Simulation summary

an adatom of F on free-standing monolayer 2H-WSe2 was studied in HSE06 (remark: not checked against measurements), where its E_f(q = 0), F₂ gas reference equals -0.40 eV.
Ni_i (intralayer) in free-standing monolayer 2H-MoS₂ was studied in rev-vdW-DF2 (remark: the same atoms are lower as another defect; not checked against measurements), where its neutral-state formation energy with face-centred cubic nickel as the reference phase equals 6.35 eV.
Hf_W with an adjacent S vacancy in freestanding single-layer 2H-WS₂ was studied in rev-vdW-DF2 (remark: not checked against measurements), where its formation energy when neutral (from hcp Hf, bcc W and α-S) equals 2.52 eV.